Within r2SCAN with HSE06 band edges, NbSi$_{2}$ in contact with AlGaN$_{2}$(10-10) (remark: this method failed its lab check) is found to have an electron barrier of 1.42 eV and a hole barrier of 2.77 eV.